Computed values

Crystal; System; Method; Remark; Electric quadrupole interaction constant C_Q(⁶⁷Zn) [MHz]; Asymmetry parameter η of the electric field gradient tensor
low-density non-crystalline InGaZnO₄ (mass density 5.24 g/cm³); "Zn atom (neighbours O at 1.99, 2.03, 2.08 and 2.09 Å; H at 1.83 Å; nearest metal Zn at 2.93 Å; 1.83 Å from the defect) at interstitial H (charge -1; as H on metal; nearest metals Zn at 1.8 Å, In at 1.9 Å, Zn at 2.7 Å, Ga at 2.7 Å and In at 2.8 Å)"; HSE06 on r²SCAN geometries; "such values missed their lab check; a learned potential made the glass; usually not the lowest form at this charge; includes a lasting rearrangement of the glass"; 14.8; 0.53